DFT results

crystal & method & remark & result \\
\hline
2L-TaReTe$_{4}$ & r²SCAN+rVV10 & this method failed a lab check: work of separation & work of separation 0.343 J/m² \\
Fm$\bar{3}$m CaS(100) with a Fd$\bar{3}$m LaNi$_{2}$(100) overlayer & r²SCAN+rVV10 with HSE06 band edges & this method failed a lab check: a barrier's change between two metals on one substrate & electron barrier 0.392 eV; hole barrier 3.00 eV \\